{"formula": "bare W(110) surface", "case": "reaction HfCp(OMe)3 → C8H13HfO3* + H* (by C-H scission; HfCp(OMe)3 = (cyclopentadienyl)trimethoxohafnium) at a full inhibitor layer of butanethiol (bound by BuSH → C4H9S* + ½ H2; 6.1 per nm²), less one molecule per cell,, lateral cell area 1.48 nm², under 10 Pa of gas", "xc": "transition-state theory on optB88-vdW//r2SCAN+rVV10", "remark": "not checked against measurements; an unconfirmed saddle; the inhibitors move aside, over an unknown barrier; the reference layer relaxed to a lower form; with estimated vibrations", "Arrhenius activation energy of the surface reaction starting from the adsorbed state at 250 °C [eV]": 2.10, "log k (base 10, k in s⁻¹) for the surface reaction from the adsorbed state at 250 °C": -13.1, "log10 kr (reverse reaction, kr in s⁻¹) at 250 °C": 4.9, "log10 of the reactive uptake coefficient at 250 °C": -23.3}
{"formula": "TiN(100) (clean surface)", "case": "Co(CO)3(NO) adsorbed, lateral cell area 1.16 nm², under 10 Pa of gas", "xc": "transition-state theory on optB88-vdW//r2SCAN+rVV10", "remark": "not checked against measurements; its electronic state is in doubt; the adsorbed molecule has a nearly broken bond", "lg θeq for molecular adsorption at 250 °C, with no reactions considered": 0.0}
{"formula": "bare amorphous HfO2", "case": "reaction C4H9S* → C4H8 + S* + H* at a full inhibitor layer of butanethiol (bound by BuSH → C4H9S* + H*; 0.8 per nm²), 1.19 nm² cell", "xc": "rev-vdW-DF2//r2SCAN+rVV10", "remark": "r2SCAN+rVV10 missed its lab check on layers' densities and losses; one patch of a glass that a learned potential made", "activation barrier [eV]": 2.31, "reaction energy excluding product desorption [eV]": 0.76, "ΔE_rxn (separated products) [eV]": 1.25, "desorption energy E_des of the gas-phase product [eV]": 0.49}
{"formula": "amorphous SiO2 with 4.1 OH per nm²", "case": "reaction O-[C3H9Si]* + Ru(EtCp)(NC4H4) → O-Ru(NC4H4)* + [C3H9Si]EtCp (Ru(EtCp)(NC4H4) = (ethylcyclopentadienyl)(pyrrolyl)ruthenium) at a full inhibitor layer of (dimethylamino)trimethylsilane (bound by SiMe3(NMe2) + H* → SiC3H9* + C2H7N; 2.8 per nm²), 1.45 nm² cell, gas at 10 Pa", "xc": "transition-state theory on ωB97M-V//r2SCAN+rVV10", "remark": "not checked against measurements; from a constrained structure, not a true saddle; one patch of a glass that a learned potential made; the final products' energy is unknown; the slab has a lower form; with estimated vibrations", "log₁₀ of the net reaction rate per surface site (s⁻¹) at 150 °C, side reactions ignored": -49.9, "log₁₀ of the net reaction rate per surface site (s⁻¹) at 250 °C, side reactions ignored": -40.7, "log₁₀ of the net reaction rate per surface site (s⁻¹) at 350 °C, side reactions ignored": -34.5}
{"formula": "bare Cu(111) surface", "case": "reaction Ru(PhEt)(Et-chd) → Ru(PhEt)* + Et-chd* (Ru(PhEt)(Et-chd) = (1-ethyl-1,4-cyclohexadiene)(ethylbenzene)ruthenium) at a full inhibitor layer of acetylacetone (enol) (bound by Hacac → C5H7O2* + ½ H2; 2.7 per nm²), lateral cell area 1.48 nm², under 10 Pa of gas", "xc": "transition-state theory on r2SCAN+rVV10", "remark": "not checked against measurements; a by-product's leaving isn't counted; a spectator ligand has slipped on or left its metal; an unconfirmed saddle; the inhibitors move aside, over an unknown barrier; with estimated vibrations", "log₁₀ of the net reaction rate per surface site (s⁻¹) at 150 °C, side reactions ignored": -20.9, "log₁₀ of the net reaction rate per surface site (s⁻¹) at 250 °C, side reactions ignored": -16.8, "log₁₀ of the net reaction rate per surface site (s⁻¹) at 350 °C, side reactions ignored": -14.0}
{"formula": "bare Ru(0001) surface", "case": "reaction Ru(tmm)(CO)3 → C7H5O3Ru* + H* (by C-H scission; Ru(tmm)(CO)3 = tricarbonyl(trimethylenemethane)ruthenium) at a full inhibitor layer of butyl(dimethylamino)dimethylsilane (bound by SiMe2(nBu)(NMe2) → SiC8H20N* + ½ H2; 1.9 per nm²), cell footprint 1.57 nm²", "xc": "rev-vdW-DF2//r2SCAN+rVV10", "remark": "not checked against measurements; no path to this product was searched; the inhibitors move aside, over an unknown barrier", "adsorbed-product state energy with respect to the isolated reactants [eV]": -2.87}
{"formula": "amorphous Si₃N₄ with surface densities of 4.3 NH₂ and 4.3 NH per nm²", "case": "reaction Si(NCO)4 → SiC4N4O4* (in which the surface's Si-N bond parts), cell footprint 1.16 nm²", "xc": "r2SCAN+rVV10", "remark": "not checked against measurements; its edge-sharing tetrahedra may be unusually reactive; one patch of a glass that a learned potential made; the reference surface relaxed to a lower form; the slab has a lower form; the surface rearranged as it relaxed", "adsorbed-product state energy with respect to the isolated reactants [eV]": -1.91}